Task: estimate the HISS+SOC result for rhombohedral Ba₃Sb₂S₄Te₂ in R-3m, no. 166.
Answer: calculated VBM–CBM gap 0.86 eV